{"formula": "HfSiTe", "case": "Se substituting for Te in a sheet, under +0.5% of biaxial strain in its plane, 1 in 8", "xc": "PBEsol", "remark": "doubtful", "DOS near EF (about ±0.4 eV) [states/eV per atom]": 0.266}
{"formula": "fluorite-type Al2Cu", "case": "neutral Cu vacancy, 48-atom cell", "xc": "r2SCAN", "DOS near EF (about ±0.4 eV) [states/eV per atom]": 0.289}
{"formula": "CN2Ta6", "sg": "P312", "xc": "PBEsol", "DOS near EF (about ±0.4 eV) [states/eV per atom]": 0.306}
{"formula": "Fe2P", "sg": "P4/nmm", "case": "Mn on the Fe site (13-fold site), 12.5% Mn", "xc": "vdW-DF", "DOS near EF (about ±0.4 eV) [states/eV per atom]": 0.953, "spin polarization around the Fermi energy [%]": -57.05, "total spin moment ms of the cell [μ_B]": 12.33, "largest single-site spin moment (m_max) [μ_B]": 2.604}
{"formula": "V2AlC MAX phase", "sg": "P63/mmc", "xc": "rSCAN", "DOS near EF (about ±0.4 eV) [states/eV per atom]": 0.528}
{"formula": "AuBe", "sg": "P213", "case": "neutral interstitial B atom, 32-atom cell", "xc": "r2SCAN", "DOS near EF (about ±0.4 eV) [states/eV per atom]": 0.140}
{"formula": "CdSeSnTe", "sg": "R3m", "case": "In on the Sn site, 1 in 7", "xc": "LDA", "DOS near EF (about ±0.4 eV) [states/eV per atom]": 0.228}
{"formula": "Hf5N5O2", "sg": "C2/m", "case": "neutral N vacancy (site 3 of 3), 36-atom cell", "xc": "r2SCAN", "DOS near EF (about ±0.4 eV) [states/eV per atom]": 0.107}
{"formula": "N3NbTa2", "sg": "P-6m2", "case": "neutral N vacancy (next to 3 Nb and 3 Ta), 24-atom cell", "xc": "PBE", "DOS near EF (about ±0.4 eV) [states/eV per atom]": 0.255}
{"formula": "N3TaTiW", "sg": "P3m1", "case": "O on the N site (next to 3 Ta and 3 W), 1 in 12", "xc": "SCAN", "DOS near EF (about ±0.4 eV) [states/eV per atom]": 0.236}
{"formula": "Si5C3Ge2", "sg": "Cm", "case": "Ga substituting for Si (site 5 of 5), 20% Ga", "xc": "optB86b-vdW", "DOS near EF (about ±0.4 eV) [states/eV per atom]": 0.110}
{"formula": "CGe2Si", "sg": "Cm", "xc": "PBEsol", "DOS near EF (about ±0.4 eV) [states/eV per atom]": 0.216}